Computed values

We ran vdW-DF-cx on germanium at the tin position in SnTaK2O6 (Fm-3m, no. 225) (1/4 substitution) and found that its density of states within about 0.4 eV of the Fermi level is 0.463 states/eV per atom.

We ran r²SCAN on the (010) surface of In5PAsSb3 (Imm2) (4.5 Å film) and found that its mean distance to the nearest neighbour is 2.655 Å, its distance between the film's outermost nuclei is 3.359 Å and its shortest distance between two atoms is 2.482 Å.

We ran LDA on GaIn4As4N (I4/m, no. 87) and found that its density of states within about 0.4 eV of the Fermi level is 0.409 states/eV per atom.

We ran HSE12 on Zn2KRbP2(11-20) (P-3m1, no. 164) (10.1 Å thick layer) and found that its calculated smallest direct gap is 2.188 eV.

When Cu5NiPt4(100) (C2/m, no. 12) (13.0 Å thick layer) is calculated with optPBE-vdW, the net magnetic moment is 0.12 μB per atom.

We ran r2SCAN+SOC on NbTaRu2C3 (P-1, no. 2) and found that its density of states within about 0.4 eV of the Fermi level is 0.377 states/eV per atom.

We ran r2SCAN+D3(BJ)-ATM on SnAg3(100) (I4/mmm, no. 139) (6.3 Å thick layer) and found that its work function is 4.32 eV.

We ran HISS on PdCoRh2Sc4(10-10) (R-3m, no. 166) (5.2 Å thick layer) (remark: doubtful: it includes the strain energy of another functional's geometry) and found that its surface energy is 1.82 J/m².

When lead at the silicon position (site 5 of 8) in Si8Ge3Sn5 (P1, no. 1) (1/16 substitution) is calculated with PBEsol, the substitution energy is 0.94 eV.

We ran r²SCAN on magnesium at the zinc position in SnZnCu2Se3Te (Cm, no. 8) (1/4 substitution) and found that its lattice constant a is 8.263 Å, its lattice constant b is 8.212 Å, its lattice constant c is 7.122 Å, its mean distance from the doped site to its 4 nearest neighbours is 2.623 Å and its change in volume per atom is 1.001 %.

When L12 Rh3Ta(111) (Pm-3m, no. 221) (11.1 Å thick layer) is calculated with r2SCAN+SOC, the calculated band gap is 0.00 eV.

We ran PBEsol+DMFT on titanium at the vanadium position in VCa3N3 (Cmcm, no. 63) (1/4 substitution) and found that its largest lasting moment of a d shell in the paramagnet is 0.421 μB and its largest instantaneous moment of a d shell is 1.574 μB.

When a neutral O interstitial in Cr2Rh3 (I4/mmm) (25-atom cell) is calculated with r²SCAN, the largest shift of a host atom is 0.270 Å.

When SnGe5(100) (Cmc21, no. 36) (12.3 Å slab, dangling bonds saturated with H) is calculated with HSE06, the ionization potential is 4.62 eV.

When Rh4Ru(001) (I4/m, no. 87) (3.8 Å thick layer) is calculated with PBEsol, the density of states within about 0.2 eV of the Fermi level is 2.094 states/eV per atom.

We ran PET-OMat-S (machine-learned potential) on Cd substituting for Si (next to 3 Co and 6 Ti) in TiCoSi (P-62m) (1 in 9) and found that its substitution energy is 3.48 eV.